{"formula": "1L PbSnSeTe (SnS-type, top Sn/Te, bottom Pb/Se)", "case": "structural relaxation initialized in a polar state", "xc": "r²SCAN", "remark": "not checked against measurements", "cation effective charge over the full polar displacement [e]": 5.4}